compound; space group; system; functional; remark; result
interstitial H near the interface of SiO2 on Ge(001); -; 1.0 Å into the amorphous SiO2 from interface 2, bonded to 1 O at charge +1, bonded to 1 O at charge -1, Fermi level at the VBM of Ge, against H2 molecules; r2SCAN; "one site in one model; includes a wider rearrangement of the stack; the H stays a proton, with its electrons on the stack's own atoms; not checked against measurements"; E_f (q = -1) 1.02 eV
the second intermediate in the aqueous cleavage of the Si-H bond of Si(OH)3-H by water (helped by NH3); -; "3 further explicit waters, etchant at 1 mol/L, associative path; at this point: with the bond broken and a new group on the center"; ωB97M-V/SMD//B3LYP-D4; -; "IAO charge on the central Si atom 1.93 e; IAO atomic charge on the departing H atom -0.54 e"
monoclinic ZrO2; P21/c; substitutional osmium impurity at the zirconium site, charge +1, spin 3/2, about C1 symmetry, nucleus: O with 1 Os at 1.90 Å and 2 Zr at 2.12 to 2.23 Å, 1.9 Å from the atom with the most spin; r2SCAN on HSE06 geometries; -; "CQ(¹⁷O) -4.01 MHz; Voronoi atomic spin population ρ 0.198 electrons"
I substituting for one Si atom at a depth of 2.8 Å in Si/Ti-terminated C54-TiSi2(131); -; axes a < b < c; RPBE on rescaled rev-vdW-DF2 geometries; the same calculation in rev-vdW-DF2 missed its lab check on pure metals; "E_sub (I from HI(g) − ½H2(g), Si to Si(s)) 2.87 eV; segregation energy ΔE_seg referenced to a like site 4.6 Å beneath the surface (negative values favour this site) 0.08 eV"
orthorhombic NiSi; Pnma; free-standing (100) nanofilm (thickness 1.28 nm), 20 atomic layers, both faces Si-terminated and cut 0.87 Å above the next Ni layer, with 5.4 Cl atoms/nm² adsorbed in an ordered layer on the top face, 300 K, current along [010]; r2SCAN; not checked against measurements; "ballistic conductance normalised to width 7.98 G₀/nm; ballistic conductance normalised to cross-sectional area 0.484 ×10¹⁵ S/m²; ballistic G/A as a fraction of the bulk value 0.854; electrical conductivity normalized to the bulk value for the same constant relaxation time 0.556; ballistic conductance normalized to the clean-film value in the same crystallographic direction 0.937"
a-In-Zn-O (cation ratio In:Zn = 2:1); -; O atom (bonded to 2 In and 2 Zn at 1.96 to 2.33 Å), defect-free, quenched sample 4; r2SCAN with semicore states; "such values missed their lab check; a learned potential made the glass; the sign means little, as η is near 1"; NQCC C_Q for ¹⁷O 1.63 MHz
4H-SiC; P63mc; C on Si's site next to P on Si's site, 4H polytype, charge 0, spin 1/2, on the quasi-cubic site of Si and the quasi-cubic site of Si, about C1 symmetry, nucleus: Si with 4 C at 1.88 to 1.90 Å, 2.68 Å from the atom with the most spin; DD-PBE0 on HSE06 geometries; this charge is never the stable one; Voronoi atomic spin population ρ 0.033 electrons
C2H4* on Al/Ru-terminated RuAl(110); -; -; rev-vdW-DF2; -; "change in zero-point vibrational energy (ZPVE) upon adsorption 0.02 eV; Bader net charge Q_ads -0.41 e; adsorption-induced work function change at a coverage of one adsorbate per 1.01 nm² -0.33 eV; highest adsorbate normal-mode frequency (harmonic approximation) 3092 cm^-1"
solution-phase equilibrium [Ce(C3H3O4)(OH)(H2O)6]²⁺ ⇌ [Ce(C3H2O4)(OH)(H2O)4]⁺ + H⁺ + 2 H2O (solvent: water); -; ligand, in any protonation state: malonate; r2SCAN-D4/SMD//B3LYP-D4 with 12 explicit outer waters; "the same calculation in ωB97M-V/SMD missed its lab check; the method's mean absolute error on like measurements is 2.6 log units"; acidity constant pK_a at 25 °C 0.3
S diffusion into the Si/Ti-terminated TiSi(210) surface; -; axes b < c < a, 1.0 S atoms/nm², from its most stable site on the surface to that up to 2.15 Å deep; r2SCAN+rVV10 on rescaled rev-vdW-DF2 geometries; "not checked against measurements; the saddle leads to a state with a displaced host atom"; Ea (overall, without ZPE) 4.21 eV
baddeleyite-type HfO2; -; tungsten–carbon complex (W_{Hf}–C_{O}), charge -1, spin 1/2, on the O site with 4 Hf at a mean 2.20 Å, about C1 symmetry, nucleus: W with 1 C at 1.85 Å and 6 O at 2.00 to 2.71 Å, part of the defect and with the most spin; HSE06; "transition-metal guests' couplings missed their lab check; the orbital term is left out, and may be large; the isotropic part lacks core polarization; in a test radical the isotropic part was over 25% off the all-electron value"; dipolar hyperfine constant T(¹⁸³W) (A∥ = A_iso + 2T) -34.0 MHz
beta-Ga2O3; C2/m; zinc–hafnium complex (Zn_{Ga}–Hf_{Ga}), charge +1, spin 1/2, on the Ga site with 4 O at a mean 1.84 Å and the Ga site with 6 O at a mean 2.00 Å, about C1 symmetry, nucleus: Ga with 6 O at 1.92 to 2.06 Å, 2.02 Å from the atom with the most spin; PBEsol on HSE06 geometries; -; Voronoi atomic spin population ρ -0.004 electrons
elementary step SiH4* + F* ⟶ SiH3* + HF* on F-precovered Mo(321) at 10.8 F per nm²; -; 1.11 nm² cell; harmonic transition-state theory on r2SCAN+rVV10//rev-vdW-DF2; "the same calculation in rev-vdW-DF2 missed its lab check on clean surfaces' barriers; the layer rearranges into a higher form than its reference, and a lower one may exist"; log10 of the reverse rate constant in s⁻¹ at 300 °C, per site at unit coverages 3.8
aqueous cleavage of the Si-N bond of the silicon oxynitride cluster model Si(OSiH3)2(NH2)-NHSiH3 by HF with H3PO4; -; 3 further explicit waters, etchant at 1 mol/L, its parts already together, associative path; LC-ωPBE-D3(BJ)/SMD//B3LYP-D4; "this method missed its lab check; in ωB97M-V/SMD it lies below a neighboring minimum, so is no barrier from that side"; Gibbs energy of the sixth transition state relative to the separated reactants, H transfer, 25 °C -50.5 kJ mol⁻¹
a 3-atom Mn cluster on bare InP(110); -; lowest heaped or upright form; r2SCAN+rVV10; an atom lies within the surface; "minimum intra-cluster Mn-Mn bond length 2.87 Å; distance to the nearest surface P atom 2.37 Å; Bader charge transfer from the cluster to the support (positive when the cluster loses electrons) 2.53 e; net Hirshfeld spin moment of the cluster 4.0 Bohr magnetons; adhesion energy relative to the free cluster frozen in its supported geometry (positive = bound) 6.97 eV"
a-In-Ga-O (cation ratio In:Ga = 2:1); -; O atom (bonded to 1 In and 2 Ga at 1.85 to 2.08 Å), defect-free, quenched sample 5; LAK on r2SCAN geometries; "such values missed their lab check; a learned potential made the glass"; NQCC C_Q for ¹⁷O 4.15 MHz
alpha-quartz GeO2; P3121; substitutional aluminum impurity at the germanium site, net spin 2 μB at charge +1 and 1 μB at charge 0, in a metastable form at charge 0; HISS; "the carrier changes its orbital on the way; such barriers missed their lab check, and real ones can be far lower"; Marcus barrier for hole capture in charge state 0 0.01 eV
θ-Al2O3; C2/m; interstitial Au, in the lowest form on its migration path; HSE06; "a rival form or path lies close; not checked against measurements"; "trace of the relaxation volume tensor for q = +1, EF at the VBM 20.1 Å³; defect relaxation volume in charge state +1 at EF = E_CBM 27.3 Å³"
BCl3 adsorbed on hydroxylated tetragonal SrTiO3(001), SrO-terminated, with 3.3 OH bridging two Sr and 3.3 lattice OH per nm²; -; coverage 0.83 per nm², intact; rev-vdW-DF2//r2SCAN+rVV10; "not checked against measurements; the real surface's reconstruction is left out; the surface is metastable, as it has a lower form; at best metastable, as a reacted form is lower in r2SCAN+rVV10; a bond of the surface opens"; energy of adsorption, negative when adsorption is favorable -2.98 eV
an O vacancy with added NH near the interface of monoclinic HfO2(001) on amorphous SiO2; -; 2.0 Å into the amorphous SiO2 from interface 1; HISS; "one site in one model; a nearby site is lower; a lower state of another sort isn't counted; not checked against measurements"; "binding energy (positive if bound) relative to a free NH radical, charge 0 before and after 6.59 eV; binding energy (positive if bound) relative to a free NH radical (Fermi level at the CBM of monoclinic HfO2) 6.59 eV"
second transition state in the aqueous cleavage of the B-O bond of B(OH)F-OSi(OH)3 (a cluster model of borosilicate glass) by HO2⁻ (keeping its O-O bond); -; "3 further explicit waters, etchant at 1 mol/L, associative path; at this point: B-O breaks"; ωB97M-V/SMD//B3LYP-D4; -; "WBI(B–O_leaving) 0.14; IAO charge on the central B atom 1.01 e; IAO atomic charge on the departing O atom -1.03 e"
BN; -; primary knock-on nitrogen atom, hexagonal BN structure, bonded to 3 B, 192-atom cell at 0 K, at r2SCAN+rVV10's lattice, kicked along [0 -1 1 0.32], 63° from pointing at a bonded neighbour, on a line that passes 1.2 Å from the B atom 2.6 Å ahead; r2SCAN molecular dynamics; "not checked against measurements; from the kinematics of one head-on collision with a free atom"; "E_min of H ions to transfer Ed (any surviving defect) 94.6 eV; E_min of He ions to transfer Ed (any surviving defect) 34.3 eV; E_min of B ions to transfer Ed (any surviving defect) 24.1 eV; E_min of F ions to transfer Ed (any surviving defect) 24.3 eV; E_min of Ar ions to transfer Ed (any surviving defect) 30.8 eV; E_min of As ions to transfer Ed (any surviving defect) 44.6 eV"
Cu diffusion along the coincidence interface of Ru(0001) with two sheets of graphene; -; matched at 13:16 surface cells, rotated by 13.9°, graphene strained by -1% and -1%; rev-vdW-DF2; "the same calculation in r2SCAN missed its lab check; an idealized interface"; "energy of substitutional Cu relative to the lowest-energy Cu configuration there 0.00 eV; energy difference between the substitutional Cu–vacancy pair on Ru sites and the most stable state of Cu there 1.01 eV"
a-Ga-Zn-O (cation ratio Ga:Zn = 1:1); -; "O atom (bonded to 1 Ga and 2 Zn; 3.37 Å from the defect) at an O vacancy with one H 3.9 Å away (charge -1; as H on metal; the missing O was bonded to 3 Ga; the metals nearest to the vacant site are Ga at 1.3 Å, Ga at 1.5 Å, Zn at 1.8 Å, Zn at 3.2 Å and Zn at 3.3 Å)"; HSE06 on r2SCAN geometries; "such values missed their lab check; a learned potential made the glass; metals trap two of the electrons"; NQCC C_Q for ¹⁷O 4.98 MHz